Computed values

Q: What does DD-PBE0 on HSE06 geometries give for C on Si's site next to a vacancy of Si in 4H-SiC in P63mc (4H polytype, charge -2, spin 1, on the hexagonal site of Si and the quasi-cubic site of Si, about C1 symmetry, nucleus: C with 4 Si at 1.87 to 1.90 Å, 2.92 Å from the atom with the most spin, mean of 2 alike)?
A: The isotropic HFCC for ¹³C is 10.3 MHz, the axial component b of the carbon-13 hyperfine tensor (A∥ = a + 2b) is 1.77 MHz and the site spin magnetisation (Voronoi-cell integration) is 0.033 electrons.

Q: What does r2SCAN on HSE06 geometries give for an interstitial hydrogen atom (H<sub>i</sub>) in C in Fd-3m (charge 0, spin 1/2, about D3d symmetry, nucleus: C with 1 H at 1.13 Å and 3 C at 1.48 to 1.49 Å, with the most spin, mean of 2 alike) (remark: in a test radical the isotropic part was over 25% off the all-electron value)?
A: The isotropic HFCC for ¹³C is 146 MHz and the axial component b of the carbon-13 hyperfine tensor (A∥ = a + 2b) is 53.0 MHz.